First-principles data

Crystal; Symmetry; Theory; Electronic DOS in a window of about ±0.2 eV centered on the Fermi energy [states/eV per atom]; Average band velocity magnitude at EF [10⁵ m/s]
rhombohedral MgB; R-3m; WC; 0.230; 7.001